Simulation summary

Calculations on Mn on Si's site in zinc-blende SiGe in F-43m (an ordered alloy, charge +1, spin 1, about Td symmetry, nucleus: Si with 4 Ge at 2.40 Å, 6.79 Å from the atom with the most spin, mean of 12 alike) with DD-PBE0 on HSE06 geometries (remark: may be spin-contaminated) yield an integrated spin magnetization in the atom's Voronoi volume of -0.004 electrons.
Calculations on F on O's site next to Sc on Hf's site in monoclinic HfO2 in P21/c (charge +1, spin 1/2, on the O site with 3 Hf at a mean 2.08 Å, about C1 symmetry, nucleus: Hf with 7 O at 2.04 to 2.23 Å, 2.17 Å from the atom with the most spin) with PBEsol on HSE06 geometries yield an integrated spin magnetization in the atom's Voronoi volume of -0.011 electrons.